Formula & Space group & System & Method & Remark & Result \\
\hline
amorphous indium gallium oxide with an atomic In:Ga ratio of 1:2 & - & O atom (bonded to 1 In and 3 Ga at 1.95 to 2.19 Å), pristine, quenched model 3 & HSE06 on r²SCAN geometries & such values missed their lab check; a learned potential made the glass & ¹⁷O quadrupole coupling constant (C_Q) 2.62 MHz \\
phosphosilicate glass with one P to eight Si (modelled as Si32P4O74) & - & reaction Si-O + H2S → Si-SH + H-O of one molecule with one Si-O bond, at one 1.62 Å bond picked for a low transition state, with the attacked Si bonded to 4 O, and the leaving O to 2 Si at an angle of 132° to the bond, at the transition state & r²SCAN+rVV10 & the glass is a bond-switching model & wavenumber of the imaginary mode with the remaining glass immobilised 996 cm^-1; distance between the attacked Si and the leaving O 1.91 Å; distance between the attacked Si and the S of the molecule 2.32 Å; separation between the incoming molecule's S and the transferred H 1.57 Å; distance of the transferred hydrogen atom from the leaving oxygen atom 1.29 Å \\
reaction SiH2I2* → SiHI2* + H* on Si-terminated tetragonal MoSi2(112) precovered with 9.7 CO per nm² & - & surface cell area 1.24 nm² & optB88-vdW//rev-vdW-DF2 & the same calculation in rev-vdW-DF2 missed its lab check on clean surfaces' barriers; the surface itself rearranges; the layer rearranges into a lower form than its reference; an adsorbed state may be short-lived; the layer has a lower arrangement that the search missed; counts from the reactant's rearranged layer; the top may be too high, as its layer is in a higher form than the reactant's; may include a further rebuilding of the surface & intrinsic activation energy of the surface step, from the adsorbed reactant 3.83 eV \\
amorphous InGaZnO_x (In/Ga/Zn molar ratio 2/3/1) & - & In atom (bonded to 6 O; to 5 O without the defect; 3.12 Å from the defect) at interstitial H (charge -1; as a hydroxyl; nearest metals Ga at 2.3 Å, Zn at 2.5 Å, In at 2.6 Å, Ga at 3.1 Å and In at 3.1 Å) & r²SCAN & such values missed their lab check, which had only other elements; a learned potential made the glass; metals trap two of the electrons, and in HSE06 such forms are almost never as stable as charge +1; includes a lasting rearrangement of the glass; the sign means little, as η is near 1 & C_Q(¹¹⁵In) 183 MHz; quadrupolar asymmetry parameter η_Q 0.91 \\
β-Si3N4 & - & N vacancy defect paired with H in an interstitial position, 3-coordinate N site, mean N–Si bond length 1.73 Å, spin-only moments 0 μB (charge 0) and 1 μB (charge -1), charge -1 in a higher-lying local minimum & DD-r²SCAN & one charge is never the lowest (negative U); such values missed their lab check & relaxation energy in charge state 0, from the equilibrium geometry of charge state -1 0.92 eV; S (q = 0, from the q = -1 geometry) 18; accepting-mode phonon energy ħΩ for charge state 0, along the 0/-1 configuration coordinate 44 meV; relaxation energy in charge state -1, from the equilibrium geometry of charge state 0 0.86 eV; S (q = -1, from the q = 0 geometry) 17; accepting-mode phonon energy ħΩ for charge state -1, along the 0/-1 configuration coordinate 43 meV \\
Si & Fd-3m, No. 227 & Pt_i at the 90° Shockley partial, Burgers vector 1/6⟨112⟩, line along ⟨110⟩, glide plane (111), core structure: glide set, with the double-period reconstruction, one defect per 15.4 Å of line & r²SCAN & - & distance between Pt and its closest neighboring atom at the core, charge 0 2.34 Å; Löwdin atomic charge of Pt at the dislocation core (defect charge state 0) 0.32 e; core-centre distance of the minimum-energy site, charge 0 1.5 Å; excess Voronoi volume of its most stable site in the clean dislocation core, for charge state 0 3.7 % \\
bulk InSb (F-43m) in which 6.25% of the indium sites are occupied by beryllium (impurity density 9.0×10²⁰ cm⁻³) & - & without spin-orbit coupling, r2SCAN+rVV10 cell size and shape kept as before doping, periodically spaced neutral dopants & r²SCAN & not checked against measurements & Fermi energy below the valence band edge for jellium doping of the pure host to the same hole density 0.305 eV \\
hydroxylated (001) surface of anatase TiO2 with 4.7 terminal OH groups per nm² & - & Al atom (bonded to 3 Cl, and to O of the surface) of intact adsorbed AlCl3, surface coverage 0.78 nm⁻² & r²SCAN ΔSCF on r²SCAN+rVV10 geometries & not checked against measurements; the real surface's full reconstruction is left out & Al 2p3/2 XPS peak shift in binding energy, referenced to Al with 3 bonded Cl neighbours in AlCl3 vapour -2.41 eV; initial-state contribution to the Al 2p3/2 core-level shift relative to Al bonded to 3 Cl in gas-phase AlCl3 -1.20 eV; core-hole screening part of the Al 2p3/2 CLS relative to Al coordinated to 3 Cl in an isolated AlCl3 molecule -1.21 eV \\